First-principles data

Calculations on AlMoO4 (space group No. 65) with r2SCAN+U yield a rms displacement along one axis at 0 K (Al) of 0.044 Å, a rms displacement along one axis at 0 K (Mo) of 0.031 Å and a rms displacement along one axis at 0 K (O) of 0.051 Å.

Calculations on Cu2Sc2O5 (space group No. 33) with r²SCAN yield a rms displacement along one axis at 0 K (Cu) of 0.041 Å, a rms displacement along one axis at 0 K (Sc) of 0.042 Å and a rms displacement along one axis at 0 K (O) of 0.054 Å.

Calculations on CuPt2F12 (space group P-1) with r2SCAN+rVV10 yield a rms displacement along one axis at 0 K (Cu) of 0.039 Å, a rms displacement along one axis at 0 K (Pt) of 0.031 Å and a rms displacement along one axis at 0 K (F) of 0.063 Å.

Calculations on YPtP (space group No. 187) with r²SCAN yield a rms displacement along one axis at 0 K (Y) of 0.040 Å, a rms displacement along one axis at 0 K (Pt) of 0.032 Å and a rms displacement along one axis at 0 K (P) of 0.049 Å.

Calculations on SrGeOS (space group Pbcm) with r²SCAN yield a rms displacement along one axis at 0 K (Sr) of 0.043 Å, a rms displacement along one axis at 0 K (Ge) of 0.043 Å, a rms displacement along one axis at 0 K (O) of 0.061 Å and a rms displacement along one axis at 0 K (S) of 0.055 Å.

With r²SCAN, we obtain for RbBrO4 (space group No. 62) a rms displacement along one axis at 0 K (Rb) of 0.058 Å, a rms displacement along one axis at 0 K (Br) of 0.050 Å and a rms displacement along one axis at 0 K (O) of 0.083 Å.

With r2SCAN+rVV10, we obtain for K2PdSe2 (space group No. 71) a rms displacement along one axis at 0 K (K) of 0.064 Å, a rms displacement along one axis at 0 K (Pd) of 0.039 Å and a rms displacement along one axis at 0 K (Se) of 0.045 Å.

Calculations on GaAlCr2O6 (space group No. 146) with r2SCAN+U yield a rms displacement along one axis at 0 K (Ga) of 0.035 Å, a rms displacement along one axis at 0 K (Al) of 0.042 Å, a rms displacement along one axis at 0 K (Cr) of 0.034 Å and a rms displacement along one axis at 0 K (O) of 0.049 Å.

With r2SCAN+rVV10, we obtain for BiGaAlSe4 (space group No. 126) a rms displacement along one axis at 0 K (Bi) of 0.037 Å, a rms displacement along one axis at 0 K (Ga) of 0.045 Å, a rms displacement along one axis at 0 K (Al) of 0.053 Å and a rms displacement along one axis at 0 K (Se) of 0.045 Å.

With r²SCAN, we obtain for beta-KSiH3 (space group Pnma) a rms displacement along one axis at 0 K (K) of 0.070 Å, a rms displacement along one axis at 0 K (Si) of 0.071 Å and a rms displacement along one axis at 0 K (H) of 0.159 Å.

Calculations on SrTcO3 (space group No. 62) with r²SCAN yield a rms displacement along one axis at 0 K (Sr) of 0.041 Å, a rms displacement along one axis at 0 K (Tc) of 0.029 Å and a rms displacement along one axis at 0 K (O) of 0.058 Å.

With r²SCAN, we obtain for Hg2SnSiP4 (space group No. 82) a rms displacement along one axis at 0 K (Hg) of 0.042 Å, a rms displacement along one axis at 0 K (Sn) of 0.038 Å, a rms displacement along one axis at 0 K (Si) of 0.049 Å and a rms displacement along one axis at 0 K (P) of 0.049 Å.